First-principles data

rhombohedral In₃Tl₃AlAs₇ [R3m] by MACE-MPA-0 (machine-learned potential) -> shear modulus (Hill average) 16.17 GPa, Young's modulus (Hill average) 43.73 GPa, elastic constant C11 77.71 GPa, elastic constant C12 38.85 GPa, elastic constant C13 32.73 GPa, elastic constant C33 79.47 GPa